First-principles data

r2SCAN run on monoclinic HfO2 (P21/c), C on O's site next to Sn on Hf's site, charge -2, on the O site with 4 Hf at 2.14 to 2.25 Å (remark: such values missed their lab check, which had only other elements; the frozen core may make Hf's shifts 10 to 20% too large) finished: initial-state Hf 4f binding-energy shift from the perfect crystal (one atom 2.6 Å from the defect's centre) = -1.03 eV, initial-state Hf 4f binding-energy shift from the perfect crystal (one atom 2.8 Å from the defect's centre) = -1.09 eV, initial-state Hf 4f binding-energy shift from the perfect crystal (one atom 2.9 Å from the defect's centre) = -0.85 eV, initial-state Hf 4f binding-energy shift from the perfect crystal (one atom 3.5 Å from the defect's centre) = -0.51 eV
r2SCAN run on HZO (Pc), F_{O}–V_{O} complex, polar orthorhombic phase, Hf and Zr in alternate (001) planes, charge +1, on the O site with 2 Hf at 2.12 to 2.24 Å and 2 Zr at 2.15 to 2.26 Å and the O site with 2 Hf at 2.04 to 2.13 Å and 1 Zr at 2.17 Å (remark: such values missed their lab check, which had only other elements; the frozen core may make Hf's shifts 10 to 20% too large) finished: initial-state Hf 4f binding-energy shift from the perfect crystal (one atom 1.3 Å from the defect's centre) = 0.30 eV, initial-state Hf 4f binding-energy shift from the perfect crystal (one atom 2.9 Å from the defect's centre) = 0.27 eV, initial-state Hf 4f binding-energy shift from the perfect crystal (one atom 3.1 Å from the defect's centre) = -0.09 eV